PBE0+SOC gives InCdGaF₆ (P312) a computed smallest direct gap of 4.693 eV.
DFT-LDA predicts that TlAl₃P₄ (P3m1) has a computed smallest direct gap of 0.901 eV.
HSE06 hybrid DFT gives Al₄HfTiO₁₀ (Amm2) (remark: doubtful: the cell and its end members may not have kept one structure) an energy of mixing from Al2TiO5 and Al2HfO5 in the Cmcm structure of 3.423 meV/atom.
GW (G₀W₀@PBEsol) predicts that In2Al2AsSb3 (Pmm2) (on the lattice of In2Ga2AsSb3) has a computed smallest direct gap of 0.840 eV.